First-principles data

[r2SCAN+rVV10] HgSnAs2 (R-3m): V/N = 22.6 A^3/atom
[DFT-r2SCAN] Pt2Ni2Mn4B (P4/mmm, #123): magnetization M = 1.89 Bohr magnetons per atom